Computed values

| Compound | Space group | Case | Functional | Remark | Result |
|---|---|---|---|---|---|
| beta-Si<sub>3</sub>N<sub>4</sub> | P6<sub>3</sub>/m | - | r2SCAN with HSE06 band edges | only lower bounds | p-type doping limit above the VBM -0.98 eV; E<sub>C</sub> − E<sub>F</sub> at the n-type dopability limit 0.48 eV |
| double perovskite barium manganese tungstate | Fm-3m, #225 | neutral vacancy on the oxygen sublattice (VO), O-rich | r2SCAN+U | - | net moment change 2 Bohr magnetons |
| Sr<sub>2</sub>MgBiSb | Cmc2<sub>1</sub> | oxygen dopant on a bismuth site, Δμ at the growth limit of lowest defect ΔH<sub>f</sub> | r2SCAN+rVV10 with HSE06 band edges | - | formation energy with the Fermi level at midgap 2.20 eV |
| monoclinic BiKP2S7 | P2_1/c, No. 14 | (100)-oriented surface, S-terminated, with S and BiS beneath | r2SCAN+rVV10 | - | specific surface energy 0.30 J m⁻² |
| ordered W<sub>0.5</sub>Mo<sub>0.5</sub>Se<sub>2</sub> | Cmm2 | selenium vacancy, Wyckoff 4e, fractional coordinates (0, 0.12, 0.33), defect formation energy minimized over allowed chemical potentials | r2SCAN+rVV10 with HSE06 band edges | - | formation energy in the 0 charge state with the Fermi level at the valence band maximum 1.97 eV; formation energy in the -1 charge state with the Fermi level at the valence band maximum 2.90 eV; formation energy in the -2 charge state with the Fermi level at the valence band maximum 4.50 eV; formation energy in the -3 charge state with the Fermi level at the valence band maximum 6.67 eV |
| C<sub>8</sub>H<sub>6</sub>Cl<sub>2</sub>HgN<sub>4</sub> | P2/c | - | r2SCAN+rVV10 | - | calculated minimum direct band gap 2.92 eV; calculated band-gap energy (incl. SOC) 2.71 eV |
| (010)-oriented ordered Mg<sub>0.75</sub>Hg<sub>0.25</sub>Se surface | Pmn2<sub>1</sub> | top layer MgHgSe<sub>2</sub>, then Mg<sub>2</sub>Se<sub>2</sub>, from the bulk band edges | HSE06 hybrid DFT | - | E<sub>vac</sub> − E<sub>VBM</sub> 6.74 eV |
| Ti3Sn7O20 | Cmmm | Al on Ti's site, site 2a at 0 0 0 | r2SCAN with HSE06 band edges | further charges may be stable | (0/1−) thermodynamic transition level above the valence band edge 0.85 eV; (0/1−) thermodynamic transition level below the conduction band edge 2.85 eV |